compound & system & theory & remark & result \\
\hline
OH-terminated α-cristobalite SiO2(101) bearing 4.9 single Si–OH groups per square nanometer & C atom (in C6H18N3Ta; bonded to 3 H and N; one of 6 alike) of the adsorbed product of the step O-Ta(NMe2)4* + H → O-Ta(NMe2)3* + HNMe2 (earlier: Ta(NMe2)5 binds at O-H and loses NMe2 as HNMe2), coverage 0.61 per nm² & r2SCAN ΔSCF on r2SCAN+rVV10 geometries & its lab check passed, but had no case like this; the product may have lower forms & C 1s core ionization energy (relative to the vacuum level of the surface with no adsorbate, calibrated using one experimental peak) 291.07 eV \\
GaN(0001) with 0.75 ML OH and 0.25 ML H2O together capping every top Ga atom & C atom (in C5HF6O2, which has no bond to the surface; bonded to O and 2 C; one of 2 alike) of reacted hexafluoroacetylacetone (enol) (split into C5HF6O2 (with no bond to the surface) and H (on O)), coverage 0.95 per nm² & PBEsol ΔSCF on r2SCAN+rVV10 geometries & its lab check passed, but had no case like this; the slab has an unscreened polarization field; the surface is metastable, as it has a lower form; the slab's own field lowers the top's lines by roughly 0.2 eV against the substrate's; other products may be lower; less sure, as electrons probably drifted into a level that the hole pulls down & C 1s core ionization energy (relative to the vacuum level of the surface with no adsorbate, calibrated using one experimental peak) 292.08 eV \\
(001) facet of monoclinic-phase HfO2, fluorinated to 7.6 bridging F per nm² & C atom (bonded to 3 H and Si; one of 2 alike) of intact adsorbed SiMe2(NMe2)2, coverage 0.95 per nm² & HSE06 ΔSCF on r2SCAN+rVV10 geometries & its lab check passed, but had no case like this; one of several forms of this termination; the surface is metastable, as it has a lower form & C 1s core ionization energy (relative to the vacuum level of the surface with no adsorbate, calibrated using one experimental peak) 289.97 eV \\
bare Al(111) surface & C atom (bonded to 3 H and N; one of 6 alike) of intact adsorbed HfCp(NMe2)3, coverage 0.91 per nm² & PBEsol ΔSCF on r2SCAN+rVV10 geometries & its lab check passed, but had no case like this; the hole is probably overscreened in this small cell; a charge-transfer final state, so the main line may lie higher & BE(C 1s) relative to the Fermi edge with single-line experimental calibration 287.03 eV \\
a-Al2O3 (7.2 OH/nm²) & C atom (bonded to 3 H and N; one of 4 alike) of intact adsorbed Hf(NEtMe)4, coverage 0.45 per nm² & PBEsol ΔSCF on r2SCAN+rVV10 geometries & its lab check passed, but had no case like this; one small patch, and a learned potential made the glass; the surface is metastable, as it has a lower form; at best metastable, as a reacted form is lower & C 1s core ionization energy (relative to the vacuum level of the surface with no adsorbate, calibrated using one experimental peak) 290.54 eV \\
clean GaAs(110) & C atom (in C2H5; bonded to 3 H and C) of reacted GaEt3 (split into C4H10Ga (on As) and C2H5 (on Ga)), coverage 0.74 per nm² & r2SCAN ΔSCF on r2SCAN+rVV10 geometries & its lab check passed, but had no case like this; other products may be lower & C 1s core ionization energy (relative to the vacuum level of the surface with no adsorbate, calibrated using one experimental peak) 289.29 eV \\
hydroxyl-covered monoclinic ZrO2(-111) with a bridging OH density of 4.5 × 10¹⁴ cm⁻² & C atom (bonded to 2 H, C and Ga; C-C 1.53 Å, C-Ga 1.98 Å; one of 2 alike) of intact adsorbed GaEt3, coverage 0.75 per nm² & PBEsol ΔSCF on r2SCAN+rVV10 geometries & its lab check passed, but had no case like this; a bond of the surface opens & C 1s core ionization energy (relative to the vacuum level of the surface with no adsorbate, calibrated using one experimental peak) 288.14 eV \\
clean InP(110) & C atom (in C2H6N; bonded to 3 H and N; one of 2 alike) of the adsorbed product of the step Ti(NMe2)4 → Ti(NMe2)3* + NMe2*, coverage 0.68 per nm² & HSE06 ΔSCF on r2SCAN+rVV10 geometries & its lab check passed, but had no case like this; the product may have lower forms & C 1s core ionization energy (relative to the vacuum level of the surface with no adsorbate, calibrated using one experimental peak) 289.66 eV \\
bare 4H-SiC(11-20) & C atom (in C2H5S; bonded to 2 H, C and S) of reacted EtSH (split into C2H5S (on Si) and H (on C)), coverage 0.93 per nm² & r2SCAN ΔSCF on r2SCAN+rVV10 geometries & its lab check passed, but had no case like this; other products may be lower & C 1s core ionization energy (relative to the vacuum level of the surface with no adsorbate, calibrated using one experimental peak) 290.12 eV; ΔBE(C 1s) vs. the substrate peak 2.31 eV; initial-state part of BE(C 1s) − BE(substrate C 1s) 1.34 eV; relaxation contribution to the C 1s chemical shift with respect to the substrate peak 0.97 eV \\
(001)-oriented anatase TiO2 after surface hydroxylation (4.7 × 10¹⁴ terminal OH groups/cm²) & C atom (in C4H10AlO; bonded to 3 H and Al) of the adsorbed product of the step O-H* + AlMe2(OiPr) → O-AlMe(OiPr)* + CH4, coverage 0.78 per nm² & HSE06 ΔSCF on r2SCAN+rVV10 geometries & its lab check passed, but had no case like this; the real surface's full reconstruction is left out; the product may have lower forms & C 1s core ionization energy (relative to the vacuum level of the surface with no adsorbate, calibrated using one experimental peak) 288.67 eV \\
bare β-Si3N4(0001) & C atom (in C2F2; bonded to C and F, and to Si of the surface) of reacted hexafluorobutadiene (split into C2F3 (on N and Si), C2F2 (on N and Si) and F (on Si)), coverage 0.67 per nm² & HSE06 ΔSCF on r2SCAN+rVV10 geometries & its lab check passed, but had no case like this; the surface is metastable, as it has a lower form; other products may be lower & C 1s core ionization energy (relative to the vacuum level of the surface with no adsorbate, calibrated using one experimental peak) 291.43 eV \\
bare zinc-blende ZnS(110) & C atom (bonded to 2 O and C) of intact adsorbed acetic acid, coverage 0.82 per nm² & r2SCAN ΔSCF on r2SCAN+rVV10 geometries & its lab check passed, but had no case like this; less sure, as electrons probably drifted into a level that the hole pulls down & C 1s core ionization energy (relative to the vacuum level of the surface with no adsorbate, calibrated using one experimental peak) 294.39 eV \\
bare Cu(111) surface & C atom (bonded to 3 H and C) of intact adsorbed RuCpEt(CO)2, coverage 1.14 per nm² & RPBE ΔSCF on r2SCAN+rVV10 geometries & its lab check passed, but had no case like this & BE(C 1s) relative to the Fermi edge with single-line experimental calibration 284.36 eV \\
hydroxylated hexagonal La2O3(0001), with 10.0 OH per nm² & C atom (in C8H20N2OTa; bonded to N and 3 C) of the adsorbed product of the step O-Ta(NtBu)(NEt2)2* + H2O → O-Ta(NtBu)(NEt2)(OH)* + HNEt2 (earlier: Ta(NtBu)(NEt2)3 binds at O-H and loses NEt2 as HNEt2), coverage 0.83 per nm² & HSE06 ΔSCF on r2SCAN+rVV10 geometries & its lab check passed, but had no case like this; one of several forms of this termination; the surface is metastable, as it has a lower form; the product may have lower forms; a little less sure, as it converged slowly & C 1s core ionization energy (relative to the vacuum level of the surface with no adsorbate, calibrated using one experimental peak) 289.57 eV \\
Si(100)-(2×1), with one OH and one H on each dimer, and every OH on the same side of the row & C atom (in a molecule with no bond to the surface; bonded to H, C and N; one of 2 alike) of intact adsorbed 1,3-dimethylimidazol-2-ylidene, coverage 0.85 per nm² & HSE06 ΔSCF on r2SCAN+rVV10 geometries & the surface is metastable, as it has a lower form; at best metastable, as a reacted form is lower & C 1s core ionization energy (relative to the vacuum level of the surface with no adsorbate, calibrated using one experimental peak) 291.29 eV \\
clean AlN(10-10) & C atom (bonded to 3 H and C; C-C 1.53 Å; one of 3 alike) of intact adsorbed SiH3(NiPr2), coverage 1.08 per nm² & HSE06 ΔSCF on r2SCAN+rVV10 geometries & its lab check passed, but had no case like this; at best metastable, as a reacted form is lower & C 1s core ionization energy (relative to the vacuum level of the surface with no adsorbate, calibrated using one experimental peak) 290.69 eV \\